P on the Ir site at the coincidence interface between IrAl(110) and Ta-terminated TaN(0001) in the WC structure, 1 solute per 1.14 nm², 9:16 surface unit cell match, twist angle 5.9°, TaN strain -0.4% and -4.2% by DFT-r2SCAN (remark: not checked against measurements; an idealized interface, with no sites tried inside the TaN) -> segregation energy from a substitutional site in bulk IrAl (negative if bound) (most stable site) -2.16 eV